Calculated properties

| Formula | Symmetry | Case | Theory | Remark | Result |
|---|---|---|---|---|---|
| gas-phase ligand-exchange reaction GaH(C2H5)2 + AlH3 → GaH2(C2H5) + AlH2(C2H5) | - | - | collision-limit rate theory on PW6B95-D3(BJ)//ωB97X-D3(BJ) | not checked against measurements; no saddle was found, and the real rate may be far lower | log10 of an upper bound on the rate constant in cm³ molecule⁻¹ s⁻¹ (100 °C, high-pressure limit) -9.4; log10 of an upper bound on the rate constant in cm³ molecule⁻¹ s⁻¹ (200 °C, high-pressure limit) -9.3; log10 of an upper bound on the rate constant in cm³ molecule⁻¹ s⁻¹ (300 °C, high-pressure limit) -9.3; log10 of an upper bound on the rate constant in cm³ molecule⁻¹ s⁻¹ (400 °C, high-pressure limit) -9.2 |
| monoclinic zirconia | - | substitutional Hf on the Zr site next to substitutional N on the O site, charge 0, spin 1/2, on the O site with 3 Zr at a mean 2.09 Å, about C1 symmetry, nucleus: O with 3 Zr at 2.05 to 2.15 Å, 2.83 Å from the atom with the most spin | PBEsol on HSE06 geometries | this charge is never the stable one | isotropic ¹⁷O hyperfine coupling a -4.30 MHz; axial ¹⁷O hyperfine coupling b (A∥ = a + 2b) -5.80 MHz; net spin on the atom (in its Voronoi cell) 0.037 electrons |
| substrate-free HfO2 film 8 cation layers thick, cut parallel to the (112) plane of the tetragonal P42/nmc crystal | - | 3 oxygen per 36 Å² of each face exchanged for 2 fluorine apiece, indices for lattice parameters 3.6, 3.6 and 5.2 Å | r2SCAN+rVV10 | not checked against measurements; it may have no barrier to the lower form; only metastable | polar displacement of the cations relative to the anions in the film's middle (in-plane magnitude) 0.084 Å; polar displacement of the cations relative to the anions in the film's middle (out-of-plane magnitude) 0.016 Å |
| bare Ru(0001) | - | band of the antisymmetric deformation of CH3 bonded to Al (2 modes per cell) at the reacting site before the step AlMe2* → AlMe* + Me* (earlier: AlMe3 monomer dissociates at its bond to Me), 1.0 nm² cell | DFT-PBEsol | not checked against measurements; one Me had left the Al atom beforehand, which the equation doesn't show; other bonds also changed, which the equation doesn't show | infrared intensity (per cell, field normal to the surface) 0.0 km/mol |
| the aqueous oxidation of the Ge-Ge bond of GeH2(OH)-GeH3 (a cluster model of germanium) by H2SO5 | - | 3 further explicit waters, etchant at 1 mol/L, its parts already together, multistep oxidation | r2SCAN-D4/SMD//B3LYP-D4 | this method missed its lab check; B3LYP-D4 and ωB97M-V disagree, so the saddle may be misplaced; ωB97M-V's barriers for Ge and SiGe are far above those from measured etch rates | Gibbs energy barrier at 25 °C (largest rise from the reactants or any minimum reached first) 59.1 kJ/mol; log10 of the Eyring rate per bond in s⁻¹ (25 °C, 1 mol/L of preassociated etchant) 2.4 |
| Cl-doped asymmetric Σ75 (3 -4 0)/(2 -11 10) grain boundary (52.2°) in CsCl-type RuAl | - | lowest-energy solute arrangement identified, 3.0 per nm² | RPBE | not checked against measurements; the solute changed the boundary's structure; counted from an added atom in the bulk, though it's lower there on a host's site; a lower structure may exist | segregation energy from an interstitial site in bulk RuAl (negative if bound) (mean per solute atom) -4.52 eV |
| amorphous In-Ga-Zn oxide (In:Ga:Zn = 1:1:4) | - | O atom (neighbours Ga at 1.85 Å (which has 4 O), Ga at 1.86 Å (3 O), Zn at 1.99 Å (5 O); 2.97 Å from the defect) at an O vacancy holding one H (charge 0; as H on metal; the missing O was bonded to 1 Ga and 2 Zn; nearest metals Zn at 1.7 Å, Ga at 1.8 Å, Zn at 2.1 Å, Zn at 3.1 Å and Zn at 3.2 Å) | LAK on r2SCAN geometries | a learned potential made the glass; it may ionize in a larger cell; this form is never the stable one in HSE06 | net s spin on the atom (in its PAW sphere) 0.006 electrons; net p spin on the atom (in its PAW sphere) 0.043 electrons |
| cubic Ir (iridium) | Fm-3m | cleavage through a sheet of P on Ir sites in the (111) plane, Γ_P = 3.91 nm⁻² (1 per 4 primitive 2D cells), cell charge q = 0, cleaved between atomic planes spaced by 2.22 Å | DFT-r2SCAN | - | rigid separation energy (rigidly separated, far apart) 4.286 J/m² |